Computed values

Crystal & Space group & Method & K$_0$ [GPa] & measured \\
\hline
FeTiGe & Pnma, No. 62 & r2SCAN & 142 & - \\
Zr3Ni2AuAl3 & P-62m & r2SCAN & 144 & - \\
hexagonal close-packed Ni & - & r2SCAN & 215 & Ni (phase not stated): bulk modulus = 183.6 GPa (single crystal, 300 K, cubic, derived from single-crystal elastic constants) \\
Ru$_5$CoZr$_2$B$_2$ & P4/mbm, No. 127 & r2SCAN & 249 & - \\